* Sn2Cu3Pd3 (space group R-3m, No. 166): r2SCAN calculated electronic band gap 0.00 eV
* Ni2YSi2 (space group I4/mmm, No. 139), constrained to the YPd2Si2 lattice: PBEsol calculated electronic band gap 0.00 eV
* ReWS4, atomically thin sheet, biaxial in-plane strain ε = +0.5%: PBE calculated electronic band gap 0.00 eV
* Li6O2ClBr (space group P4/mmm, No. 123), uniaxially strained by +1.2% along [001]: PBEsol+D3(BJ) calculated electronic band gap 4.59 eV